Computed values

DFT (r2SCAN) gives monoclinic Sc3SiSe2 (C2/c) a r2SCAN λ⟨ω²⟩ with spin-orbit correction where applied of 147 meV² and a r2SCAN logarithmically averaged phonon energy ħω_log, with the spin-orbit coupling correction if any of 22.9 meV.

DFT (r2SCAN) gives L10 ZnPd (P4/mmm) a r2SCAN λ⟨ω²⟩ with spin-orbit correction where applied of 44 meV² and a logarithmically averaged phonon energy ħω_log of 13.2 meV.

DFT (r2SCAN) gives tetragonal intermetallic SrPd4Al8 (I4/mmm) a r2SCAN λ⟨ω²⟩ with spin-orbit correction where applied of 149 meV² and a r2SCAN logarithmically averaged phonon energy ħω_log, with the spin-orbit coupling correction if any of 19.2 meV.

DFT (r2SCAN) gives orthorhombic intermetallic TmPdAl (Pnma) a r2SCAN λ⟨ω²⟩ with spin-orbit correction where applied of 93 meV², a r2SCAN logarithmically averaged phonon energy ħω_log, with the spin-orbit coupling correction if any of 12.0 meV and a thermodynamic critical field Hc at 0 K of 0 mT.

DFT (r2SCAN) gives CsCl-type LaIn (Pm-3m) a r2SCAN λ⟨ω²⟩ with spin-orbit correction where applied of 21 meV² and a r2SCAN logarithmically averaged phonon energy ħω_log, with the spin-orbit coupling correction if any of 6.1 meV.

DFT (r2SCAN) predicts that hexagonal yttrium germanide (Y5Ge3) (P6_3/mcm) has a r2SCAN λ⟨ω²⟩ with spin-orbit correction where applied of 72 meV² and a r2SCAN logarithmically averaged phonon energy ħω_log, with the spin-orbit coupling correction if any of 13.3 meV.

Eliashberg theory (on r²SCAN's linear response, with PBEsol's spin-orbit correction) predicts that orthorhombic intermetallic Ta3Nb2Ru (Imma) has a r2SCAN λ⟨ω²⟩ with spin-orbit correction where applied of 180 meV² and a r2SCAN logarithmically averaged phonon energy ħω_log, with the spin-orbit coupling correction if any of 16.0 meV.

DFT (r2SCAN) predicts that orthorhombic Y3As2Se (Immm) has a r2SCAN λ⟨ω²⟩ with spin-orbit correction where applied of 87 meV² and a r2SCAN logarithmically averaged phonon energy ħω_log, with the spin-orbit coupling correction if any of 18.6 meV.

DFT (r2SCAN) gives trigonal zirconium niobium indium carbide (ZrNb3In2C2) (P3m1) a r2SCAN λ⟨ω²⟩ with spin-orbit correction where applied of 339 meV² and a logarithmically averaged phonon energy ħω_log of 22.9 meV.

DFT (r2SCAN) gives EuGe2-type calcium disilicide a r2SCAN λ⟨ω²⟩ with spin-orbit correction where applied of 181 meV², a r2SCAN logarithmically averaged phonon energy ħω_log, with the spin-orbit coupling correction if any of 21.8 meV and a thermodynamic critical field Hc at 0 K of 0 mT.

DFT (r2SCAN) predicts that trigonal Ti6ON (P-31c) has a r2SCAN λ⟨ω²⟩ with spin-orbit correction where applied of 311 meV² and a r2SCAN logarithmically averaged phonon energy ħω_log, with the spin-orbit coupling correction if any of 29.3 meV.

Eliashberg theory (on r²SCAN's linear response, with PBEsol's spin-orbit correction) gives orthorhombic IST (In3SbTe2) (Immm) a r2SCAN λ⟨ω²⟩ with spin-orbit correction where applied of 51 meV² and a logarithmically averaged phonon energy ħω_log of 9.6 meV.